We ran r2SCAN+rVV10 on BaIn2Rh in No. 63 and found that its B is 50 GPa, its modulus of elasticity in shear is 26 GPa and its modulus of elasticity is 66 GPa.